Simulation summary

With r2SCAN, we obtain for a Ga atom (bonded to 5 O; 2.88 Å from the defect) at an O vacancy holding two H (charge 0; as two H on metals; the missing O was bonded to 2 Ga and 2 Zn; nearest metals Zn at 1.8 Å, Ga at 2.0 Å, Ga at 2.1 Å, Zn at 2.3 Å and Ga at 3.3 Å) in amorphous Ga-Zn-O with Ga:Zn = 5:1 (remark: such values missed their lab check; a learned potential made the glass) a NQCC C_Q for Ga-71 of -20.8 MHz and an electric-field-gradient (EFG) asymmetry η of 0.52.
Calculations on a Ga atom (bonded to 4 O; 3.82 Å from the defect) at interstitial H (charge +1; as a hydroxyl; nearest metals Zn at 2.3 Å, Zn at 2.4 Å, In at 2.6 Å, Zn at 2.7 Å and Ga at 2.9 Å) in reduced-density amorphous InGaZnO4 (ρ = 4.75 g cm⁻³) with LAK on r2SCAN geometries (remark: such values missed their lab check; a learned potential made the glass) yield a NQCC C_Q for Ga-71 of 18.0 MHz.
With r2SCAN with semicore states, we obtain for a Ga atom (bonded to 4 O at 1.85 to 1.87 Å) in amorphous In-Ga-O with In:Ga = 1:5 (quenched structure 1, no defects) (remark: such values missed their lab check; a learned potential made the glass) a NQCC C_Q for Ga-71 of -13.3 MHz.
With LAK on r2SCAN geometries, we obtain for a Ga atom (bonded to 4 O; 2.36 Å from the defect) at interstitial H (charge -1; as a hydroxyl; nearest metals Ga at 2.4 Å, Ga at 2.5 Å, Ga at 2.5 Å, Ga at 2.6 Å and Ga at 2.9 Å) in Ga2O3 in the amorphous state (remark: such values missed their lab check; a learned potential made the glass; metals trap two of the electrons, and in HSE06 such forms are almost never as stable as charge +1) a NQCC C_Q for Ga-71 of -12.2 MHz.
Calculations on a Ga atom (neighbours O at 1.89, 1.97, 1.97 and 2.06 Å; H at 1.64 Å; nearest metal Ga at 3.02 Å; 1.64 Å from the defect) at interstitial H (charge -1; as H on metal; nearest metals Ga at 1.6 Å, Zn at 1.8 Å, Ga at 3.0 Å, Ga at 3.3 Å and Zn at 3.4 Å) in amorphous 1:3:2 indium-gallium-zinc oxide with HSE06 on r2SCAN geometries (remark: such values missed their lab check; a learned potential made the glass; usually not the lowest form at this charge; the sign means little, as η is near 1) yield a NQCC C_Q for Ga-71 of -15.5 MHz and an electric-field-gradient (EFG) asymmetry η of 0.92.
Calculations on a Ga atom (bonded to 4 O at 1.80 to 1.98 Å) in amorphous In-Ga-Zn oxide (In:Ga:Zn = 2:2:1) (defect-free, quenched sample 3) with HSE06 on r2SCAN geometries (remark: such values missed their lab check; a learned potential made the glass) yield a NQCC C_Q for Ga-71 of 29.4 MHz.
With HSE06 on r2SCAN geometries, we obtain for a Ga atom (bonded to 4 O at 1.83 to 1.87 Å) in amorphous 2:1:1 indium-gallium-zinc oxide (quenched structure 2, no defects) (remark: such values missed their lab check; a learned potential made the glass) a NQCC C_Q for Ga-71 of -12.0 MHz.
Calculations on a Ga atom (bonded to 4 O; 3.47 Å from the defect) at interstitial H (charge -1; as a hydroxyl; nearest metals In at 2.6 Å, In at 2.6 Å, In at 2.7 Å, Ga at 2.8 Å and Ga at 2.9 Å) in amorphous In-Ga-O with In:Ga = 3:1 with LAK on r2SCAN geometries (remark: such values missed their lab check; a learned potential made the glass; it may ionize in a larger cell; metals trap two of the electrons, and in HSE06 such forms are almost never as stable as charge +1) yield a NQCC C_Q for Ga-71 of 19.8 MHz.